Crystal	Space group	System	Theory	Mean atomic volume [Å3/atom]
MnGaAl3	Imma	+1.5% biaxial strain in the (001) plane	PBEsol	16
tetragonal LuZrN2	P4/mmm	-	r2SCAN	13